When a perovskite BaZrO₃ supercell of 8 formula units with 1 O replaced by N and another 1 by F (lowest-energy ordering found, stress-free Pmm2 structure) is calculated with r2SCAN+rVV10 (remark: not checked against measurements; its symmetry isn't settled), the fractional contribution of oxygen to the valence band edge is 0.53, the fractional contribution of nitrogen to the valence band edge is 0.39, the Zr-projected weight of the conduction band edge is 0.89 and the Ba-projected weight of the conduction band edge is 0.07. We ran r2SCAN+rVV10 on perovskite SrTiO3 with 2 Ca for Sr and 2 Hf for Ti in 8 formula units (one quasi-random cell, stress-free, space group P1) (remark: not checked against measurements) and found that its fractional contribution of oxygen to the valence band edge is 0.96, its Ti-projected weight of the conduction band edge is 0.89 and its O-projected weight of the conduction band edge is 0.08. We ran r2SCAN+rVV10 on the layered Ruddlesden-Popper perovskite Ca₅Zr₄O₁₃ (stress-free, space group Cmc21) (remark: not checked against measurements) and found that its fractional contribution of oxygen to the valence band edge is 0.94, its Zr-projected weight of the conduction band edge is 0.84, its Ca-projected weight of the conduction band edge is 0.08 and its O-projected weight of the conduction band edge is 0.08. When the layered Ruddlesden-Popper perovskite Sr₄Sn₃O₁₀ (P21/c, cell relaxed at zero pressure) is calculated with r2SCAN+rVV10 (remark: not checked against measurements; the Ruddlesden-Popper cell can't hold tilts that may lower it), the fractional contribution of oxygen to the valence band edge is 0.95, the O-projected weight of the conduction band edge is 0.47, the Sn-projected weight of the conduction band edge is 0.46 and the Sr-projected weight of the conduction band edge is 0.07. We ran r2SCAN+rVV10 on a superlattice of alternating (001) layers of perovskite CaTiO₃ and CaZrO₃ (stacking: 1/1 cation planes, applied stress: none, space group: P21) (remark: not checked against measurements) and found that its fractional contribution of oxygen to the valence band edge is 0.96, its Ti-projected weight of the conduction band edge is 0.91 and its O-projected weight of the conduction band edge is 0.07. We ran r2SCAN+rVV10 on perovskite SrZrO3 with 1 Nb for Zr and 1 N for O in 8 formula units (lowest arrangement found, stress-free, space group P1) (remark: not checked against measurements) and found that its fractional contribution of oxygen to the valence band edge is 0.45, its fractional contribution of nitrogen to the valence band edge is 0.39, its fractional contribution of niobium to the valence band edge is 0.11, its Nb-projected weight of the conduction band edge is 0.51, its Zr-projected weight of the conduction band edge is 0.36 and its O-projected weight of the conduction band edge is 0.08. We ran r2SCAN+rVV10 on anatase TiO2 with 1 Y for Ti and 1 P for Ti in 16 formula units (lowest arrangement found, stress-free, space group Pm) (remark: not checked against measurements) and found that its fractional contribution of oxygen to the valence band edge is 0.96 and its Ti-projected weight of the conduction band edge is 0.97.